Computed values

When the neutral Mg$_\text{In}$ defect in Ca$_3$Mg$_3$In$_2$ (P$\bar{6}$2m) (24-atom host supercell) is calculated with HSE06, the density of states within about 0.4 eV of the Fermi level is 0.483 states/eV per atom.
We ran HSE06 on the neutral V$_\text{In}$ defect (site 1 of 4) in In$_4$AsSb$_3$ (P3m1) (32-atom host supercell) and found that its density of states within about 0.4 eV of the Fermi level is 0.285 states/eV per atom.